Computed values

Task: estimate the VASP (PBEsol with hybrid band edges) result for 10^19.15 cm⁻³ B-doped Si–20 at.% Ge grown at a temperature of 700 °C.
Answer: log10 of the free hole concentration p in cm⁻³ 19.15, thermal ionisation energy of the acceptor 0.0233 eV and supersaturation (μ − μ_sat) 0.147 eV

Task: estimate the DFT (r2SCAN) result for LiCuSe in P4/nmm.
Answer: D_calc 4.99 g/cm3, ΔE vs. competing phases 79 meV per atom and cohesive energy per atom 3.38 eV per atom

Q: What does r²SCAN+rVV10 give for SrCaO2 in R-3m?
A: The net magnetization is 0.00 Bohr magnetons per atom.

Task: estimate the DFT (r2SCAN) result for CaCo2Si2 in I4/mmm.
Answer: D_calc 4.81 g/cm3, ΔE vs. competing phases -48 meV per atom, cohesive energy per atom 4.72 eV per atom and Fermi-level density of states 0.32 per eV per atom

Task: estimate the DFT (r2SCAN) result for rubidium stannate in #63.
Answer: average volume per atom 19.1 Å³/atom

Task: estimate the VASP (PBEsol with hybrid band edges) result for Ge with 15% Si, doped with 10^19.8 cm⁻³ Ga, grown at 575 °C (remark: an upper limit).
Answer: log₁₀ of the concentration of compensating charges in cm⁻³ 12

Q: What does DFT (r2SCAN) give for neptunium(VI) oxide in #167?
A: The theoretical bandgap energy is 1.74 eV.

Q: What does DFT-PBE give for a (10-11)-oriented surface of AlB2-type scandium diboride?
A: The WF is 3.69 eV.
Experiment gives ScB2 (P6/mmm) a work function of 2.9 eV (298 K).